Calculations on a Cl dopant on an O site paired with a N dopant on an O site in sapphire (aluminum(III) oxide) (charge +1, spin 1/2, about C1 symmetry, nucleus: N with 4 Al at 1.91 to 2.02 Å, part of the defect and with the most spin) with HSE06 yield a l = 1 component of the spin population in the atom's PAW sphere of 0.529 electrons.